Computed values

[r2SCAN] Ni6Mn5Fe (C2/m) (remark: doubtful: it relaxed to a cell whose proportions differ from the given one's by over 8%): density of states within about 0.4 eV of the Fermi energy = 0.518 states/eV per atom, spin polarization near the Fermi level = -42.78 %, maximum site-projected spin moment = 3.764 Bohr magnetons, NiFe–NiMn mixing energy (P2/m endmembers as reference) = -6.771 meV/atom
[HSE06] triclinic In8GaSi (P1, No. 1): density of states within about 0.4 eV of the Fermi energy = 0.397 states/eV per atom
[r²SCAN+rVV10] tetragonal SrTa2Nb2O6 (P4/mmm, No. 123): density of states within about 0.4 eV of the Fermi energy = 0.211 states/eV per atom
[HSE06] Fe2Si (P-3m1), In substituting for Si, 1 in 12: density of states within about 0.4 eV of the Fermi energy = 0.379 states/eV per atom, spin polarization near the Fermi level = -45.72 %, net spin magnetisation per cell = 58.48 Bohr magnetons, maximum site-projected spin moment = 3.047 Bohr magnetons
[PBEsol] HfRhPtZn (I-4m2), neutral Zn vacancy, 32-atom cell: density of states within about 0.4 eV of the Fermi energy = 0.337 states/eV per atom
[MVS] rhombohedral Sc4Rh2PdZn (R-3m, No. 166): density of states within about 0.4 eV of the Fermi energy = 0.570 states/eV per atom
[r2SCAN] orthorhombic Sr2Au4Zn3Ga (C222, No. 21), point defect Co(Zn) (4-fold site), 1/9 substitution: density of states within about 0.4 eV of the Fermi energy = 0.405 states/eV per atom, spin polarization near the Fermi level = -2.76 %, net spin magnetisation per cell = 1.874 Bohr magnetons, maximum site-projected spin moment = 2.036 Bohr magnetons
[optB88-vdW] orthorhombic Ti2As (Pnma, No. 62): density of states within about 0.4 eV of the Fermi energy = 0.849 states/eV per atom
[sX-LDA] Mg2Pd6B (Fm-3m): density of states within about 0.4 eV of the Fermi energy = 0.159 states/eV per atom
[optB88-vdW] hcp elemental ruthenium (P6_3/mmc, No. 194), +1.6% biaxial strain in the (0001) plane: density of states within about 0.4 eV of the Fermi energy = 0.824 states/eV per atom
[HSE06] monoclinic Pt2NiCu2Al7 (Cm, No. 8), point defect Al(Cu)^× (next to 5 Al and 3 Ni), 36 atoms per supercell (remark: doubtful): density of states within about 0.4 eV of the Fermi energy = 0.355 states/eV per atom
[LDA+SOC] trigonal Sc3Ru2In3 (P31m, No. 157), point defect In(Sc)^×, 24 atoms per supercell: density of states within about 0.4 eV of the Fermi energy = 0.700 states/eV per atom